Calculated properties

DFT (r2SCAN) gives Zn2Ge2As3P in C2 a highest phonon frequency of 367 cm-1, a highest longitudinal phonon frequency at gamma of 367 cm-1, a mean phonon frequency of 193 cm-1, a Debye temperature of the mean phonon frequency of 371 K, a widest phonon gap of 46 cm-1 and a zero point energy of 35.9 meV/atom.

DFT (r2SCAN) gives VCo2Ni in R-3m a highest phonon frequency of 321 cm-1, a mean phonon frequency of 222 cm-1, a Debye temperature of the mean phonon frequency of 425 K, a widest phonon gap of 0 cm-1, a zero point energy of 41.2 meV/atom and an isochoric specific heat at 298 K of 0.397 J/(g K).

DFT (r2SCAN) gives Sr2Ru3O8 in C2/m a highest phonon frequency of 652 cm-1, a highest longitudinal phonon frequency at gamma of 652 cm-1, a mean phonon frequency of 339 cm-1, a Debye temperature of the mean phonon frequency of 651 K, a widest phonon gap of 0 cm-1 and a zero point energy of 63.1 meV/atom.

DFT (r2SCAN) gives NaBa2AgO4 in P4/mmm a highest phonon frequency of 598 cm-1, a highest longitudinal phonon frequency at gamma of 596 cm-1, a mean phonon frequency of 245 cm-1, a Debye temperature of the mean phonon frequency of 471 K, a widest phonon gap of 48 cm-1 and a zero point energy of 45.6 meV/atom.

DFT (r2SCAN) gives SrGe2F6 in C2/c a highest phonon frequency of 566 cm-1, a highest longitudinal phonon frequency at gamma of 565 cm-1, a mean phonon frequency of 225 cm-1, a Debye temperature of the mean phonon frequency of 432 K, a widest phonon gap of 26 cm-1 and a zero point energy of 41.9 meV/atom.

r²SCAN+U gives Mg3MnO4 in Pmmm a highest phonon frequency of 675 cm-1, a highest longitudinal phonon frequency at gamma of 665 cm-1, a mean phonon frequency of 361 cm-1, a Debye temperature of the mean phonon frequency of 693 K, a widest phonon gap of 0 cm-1 and a zero point energy of 67.2 meV/atom.

When CdGa2S4 (phase not stated) is measured, the Debye temperature is 394 K (100 K, calorimetric, effective value from heat capacity at the stated temperature). DFT (r2SCAN) predicts that defect chalcopyrite CdGa2S4 in I-4 has a highest phonon frequency of 390 cm-1, a highest longitudinal phonon frequency at gamma of 390 cm-1, a mean phonon frequency of 216 cm-1, a Debye temperature of the mean phonon frequency of 414 K, a widest phonon gap of 34 cm-1 and a zero point energy of 40.1 meV/atom.

DFT (r2SCAN) gives CaNb4O11 in P6322 a highest phonon frequency of 889 cm-1, a mean phonon frequency of 367 cm-1, a Debye temperature of the mean phonon frequency of 704 K, a widest phonon gap of 60 cm-1, a zero point energy of 68.2 meV/atom and an isochoric specific heat at 298 K of 0.514 J/(g K).

DFT (r2SCAN) gives Nb5B6 in Cmmm a highest phonon frequency of 752 cm-1, a mean phonon frequency of 419 cm-1, a Debye temperature of the mean phonon frequency of 803 K, a widest phonon gap of 148 cm-1, a zero point energy of 77.9 meV/atom and an isochoric specific heat at 298 K of 0.366 J/(g K).

DFT (r2SCAN) gives BaZr2F11 in Ibam (remark: has imaginary modes; may be too low, without LO-TO splitting) a highest phonon frequency of 590 cm-1.

DFT (r2SCAN) gives Sr2PrSbO6 in P21/c a highest phonon frequency of 712 cm-1, a mean phonon frequency of 299 cm-1, a Debye temperature of the mean phonon frequency of 573 K, a widest phonon gap of 54 cm-1, a zero point energy of 55.6 meV/atom and an isochoric specific heat at 298 K of 0.382 J/(g K).

r²SCAN+rVV10 predicts that KSmS2 in R-3m has a highest phonon frequency of 298 cm-1, a highest longitudinal phonon frequency at gamma of 298 cm-1, a mean phonon frequency of 168 cm-1, a Debye temperature of the mean phonon frequency of 323 K, a widest phonon gap of 0 cm-1 and a zero point energy of 31.3 meV/atom.

DFT (r2SCAN) gives Ca5V3O12F in P-1 a highest phonon frequency of 937 cm-1, a highest longitudinal phonon frequency at gamma of 937 cm-1, a mean phonon frequency of 363 cm-1, a Debye temperature of the mean phonon frequency of 697 K, a widest phonon gap of 339 cm-1 and a zero point energy of 67.6 meV/atom.

r²SCAN+rVV10 predicts that Sr4SnSe5 in I4 has a highest phonon frequency of 201 cm-1, a highest longitudinal phonon frequency at gamma of 201 cm-1, a mean phonon frequency of 114 cm-1, a Debye temperature of the mean phonon frequency of 218 K, a widest phonon gap of 0 cm-1 and a zero point energy of 21.2 meV/atom.

r²SCAN+U predicts that Zn2MnO3 in Cc has a highest phonon frequency of 550 cm-1, a highest longitudinal phonon frequency at gamma of 537 cm-1, a mean phonon frequency of 311 cm-1, a Debye temperature of the mean phonon frequency of 596 K, a widest phonon gap of 120 cm-1 and a zero point energy of 57.8 meV/atom.

DFT (r2SCAN) predicts that TiMnRhGe in F-43m has a highest phonon frequency of 353 cm-1, a highest longitudinal phonon frequency at gamma of 343 cm-1, a mean phonon frequency of 218 cm-1, a Debye temperature of the mean phonon frequency of 418 K, a widest phonon gap of 0 cm-1 and a zero point energy of 40.5 meV/atom.